First-principles data

We ran an optimally tuned hybrid (PBE-based) on monoclinic La$_{12}$BiNb$_{3}$O$_{28}$ [Pm, #6] and found that its tuned amount of Fock exchange in the short range is 24.7 % and its quadratic spread of the Wannier function used to tune the functional is 1.57 Å². When SmWN3 [Pna21] is calculated with DFT-r2SCAN (remark: 4f moments left out), the magnetic moment is 0.00 Bohr magnetons per atom. When cubic ScNiAs [F$\bar{4}$3m, #216] is calculated with DFT-r2SCAN, the formation energy per atom is -1.08 eV/atom. We ran DFT-r2SCAN on trigonal Zr$_{3}$Ta$_{6}$PbSnC$_{7}$ [P3m1, #156] and found that its elongation of the Wulff shape is 1, its flatness of the Wulff polyhedron is 1.2, its mean specific surface energy of the Wulff polyhedron is 1.74 J/m², its formation energy of a 5 nm nanoparticle is -0.483 eV/atom and its Wulff crystal sphericity is 0.87. When Ga7SiCN7 [R3m] is calculated with DFT-r2SCAN, the bulk modulus B is 194 GPa. We ran DFT-r2SCAN on orthorhombic nickel bismuthide [Cmcm, #63] and found that its volume is 18.7 Å^3/atom. When CsRbIn2F6 [Pc] is calculated with r2SCAN+rVV10, the volume is 20.3 Å^3/atom. We ran DFT-HSE06 on rhombohedral AlMo(PO$_{4}$)$_{3}$ [R$\bar{3}$, #148] and found that its computed band gap is 2.86 eV. We ran r2SCAN+rVV10 on TaMo₄ReS₁₂ [P6̄] and found that its formation energy per atom is -1.01 eV/atom. We ran G0W0 from r2SCAN (with r2SCAN's spin-orbit coupling added) on rhombohedral Y$_{3}$O$_{3}$(OH)Se [R$\bar{3}$m, #166] and found that its computed lowest direct energy gap at the G0W0 level including spin–orbit interaction is 3.85 eV and its computed offset of the smallest direct gap above the band gap in G0W0 with SOC is 0.00 eV. When orthorhombic Ta$_{6}$Ni$_{30}$Cu$_{6}$TlTe$_{6}$ [Cmmm, #65] is calculated with r2SCAN+rVV10, the volume is 14.8 Å^3/atom. When Rb8Sr8BiV7O32 [P1] (element: O) is calculated with DFT-r2SCAN, the surface oxygen vacancy formation energy is 0.03 eV. We ran DFT-r2SCAN on a neutral O vacancy in pyrochlore Pb$_{2}$Pr$_{2}$O$_{7}$ (O-rich) and found that its formation enthalpy is 2.49 eV. We ran DFT-r2SCAN on triclinic EuGe$_{39}$Se$_{32}$S$_{8}$ [P1, #1] and found that its formation energy per atom is -0.22 eV/atom. In the lab, ZnS (P63mc) shows a band gap of 3.91 eV (2H, 2 K, gap at Gamma). When wurtzite zinc monosulfide is calculated with PBEsol-1/2, the DFT-1/2 band gap E$_{g}$ (PBEsol functional) is 4.07 eV. When rhombohedral Y$_{5}$Zr$_{2}$N$_{6}$F$_{2}$ [R$\bar{3}$m, #166] is calculated with r2SCAN+rVV10, the magnetic moment is 0.00 Bohr magnetons per atom.